{"formula": "alpha-quartz germanium dioxide", "sg": "P3_121", "case": "Na_{i} center", "xc": "hybrid DFT (HSE06)", "d_min(Na–O), q = +1 [Å]": 2.17}
{"formula": "zircon-type hafnium silicate", "case": "Na_{i} center", "xc": "hybrid DFT (HSE06)", "remark": "this charge state isn't settled", "d_min(Na–O), q = -1 [Å]": 1.99}
{"formula": "rutile titanium dioxide", "sg": "P4_2/mnm", "case": "Na_{i} center", "xc": "DD-RSH-CAM", "d_min(Na–O), q = +1 [Å]": 1.96, "d_min(Na–O), q = 0 [Å]": 1.96}
{"formula": "alpha-tin monoxide", "case": "Na_{i} center", "xc": "DD-RSH-CAM", "d_min(Na–O), q = +1 [Å]": 2.34}
{"formula": "polar orthorhombic zirconia", "case": "Na_{i} center", "xc": "DFT (r2SCAN)", "d_min(Na–O), q = 0 [Å]": 2.02}
{"formula": "α-alumina", "sg": "R-3c", "case": "Na_{Al} center", "xc": "DFT (r2SCAN)", "d_min(Na–O), q = -1 [Å]": 2.03, "displacement of Na from the lattice site in charge state -1 [Å]": 0.17, "d_min(Na–O), q = -2 [Å]": 2.03, "displacement of Na from the lattice site in charge state -2 [Å]": 0.13}
{"formula": "alpha-quartz silica", "case": "Na_{Si} center", "xc": "DFT (r2SCAN)", "d_min(Na–O), q = +3 [Å]": 2.20, "displacement of Na from the lattice site in charge state +3 [Å]": 2.35, "d_min(Na–O), q = +1 [Å]": 2.35, "displacement of Na from the lattice site in charge state +1 [Å]": 1.99, "d_min(Na–O), q = 0 [Å]": 2.23, "displacement of Na from the lattice site in charge state 0 [Å]": 1.73}
{"formula": "ferroelectric lithium niobate", "sg": "R3c", "case": "Na_{i} center", "xc": "DD-RSH-CAM", "remark": "the guest may have taken a host atom's site; this charge state isn't settled", "d_min(Na–O), q = +1 [Å]": 2.17, "d_min(Na–O), q = 0 [Å]": 2.16}